[r²SCAN+rVV10] Ru(0001) with 1.0 F per nm² on its terrace, etch step *Ru + *F → RuF(g) (the Ru is an adatom, and takes F from the terrace), 1.01 nm² cell (remark: the saddle may be that of another motion): ruthenium-fluorine distance in the transition-state geometry, for the bond that forms = 3.54 angstrom, Ru–F separation at the saddle point (shortest of 3 bonds broken in the reaction) = 1.97 angstrom, Ru–F separation at the saddle point (longest of 3 bonds broken in the reaction) = 3.07 angstrom, lower bound for the TS imaginary mode (magnitude) = 68 cm⁻¹